Pca2_1 ZrO$_2$ (011) slab in vacuum (12 cation layers), polar axis along c, clean surfaces
functional: one-shot HSE06 on r2SCAN+rVV10 orbitals and geometries
remark: not checked against measurements; includes the effect of the field from its faces' net charge; it may have no barrier to the lower form; only metastable
excess energy per surface area (mean of both faces, relative to the crystal): 1.777 J/m²
energy relative to the bulk monoclinic (P21/c) phase: 412.1 meV per cation